{"compound": "TaN", "space_group": "P-6m2", "system": "free-standing 0.46 nm diameter [10-10] nanowire, 8 atoms per repeat, as Ta4N4, 300 K, current along the wire", "method": "PBEsol on rescaled r²SCAN geometries", "remark": "not checked against measurements; partly reconstructed from the ideal cut", "ballistic quantum conductance at ΔEF = -0.2 eV [G₀]": 0.0129, "ballistic quantum conductance at ΔEF = -0.1 eV [G₀]": 0.0003, "ballistic quantum conductance at ΔEF = +0.1 eV [G₀]": 0.0006, "ballistic quantum conductance at ΔEF = +0.2 eV [G₀]": 0.0283}
{"compound": "a free-standing (112) film of 8 cation layers cut from tetragonal (P42/nmc) HfO2", "system": "indexed on a 3.6 × 3.6 × 5.2 Å cell, with 3 HCl taken up on each face per 36 Å² cell", "method": "one-shot HSE06 on r²SCAN+rVV10 orbitals and geometries", "remark": "not checked against measurements; it may have no barrier to the lower form; sensitive to the arrangement of H; only metastable; the k-mesh can miss a band edge", "ionisation energy (mean of both faces) [eV]": 8.74, "average electron affinity (EA) of the top and bottom surfaces [eV]": 3.54, "theoretical band gap (counting any surface states) [eV]": 5.21}
{"compound": "gaseous (3-dimethylaminopropyl)dimethylindium (InMe2(dmp))", "system": "C atom (bonded to 3 H and In; one of 2 alike), isolated molecule", "method": "RPBE ΔSCF on r²SCAN+rVV10 geometries", "remark": "its lab check passed, but lacked some of these elements", "C 1s core ionization energy (vacuum-level reference, calibrated using one measured peak) [eV]": 288.70, "ΔBE(C 1s) vs. gas-phase CH4 (reference C bonded to 4 H) [eV]": -2.14}
{"compound": "monoclinic (P21/c) HfO2 with Sr on 3.12% of the cation sites and compensating vacancies on 1.56% of the O sites", "system": "clamped to the polar phase's (111) plane at +3% biaxial strain, in its own lowest orientation, one quasi-random Hf31SrO63 cell", "method": "DFT (r2SCAN)", "remark": "not checked against measurements", "⟨ε^S⟩, static relative permittivity": 18.9, "out-of-plane static dielectric constant (constant strain, long axis ~55° and twofold axis ~55° from the film normal, normal inside the obtuse angle)": 19.5, "orientationally averaged ε∞": 4.60, "lowest principal static dielectric constant at constant strain": 15.5, "intermediate principal component of the static permittivity tensor (clamped)": 19.9, "largest principal static dielectric constant at fixed strain": 21.5}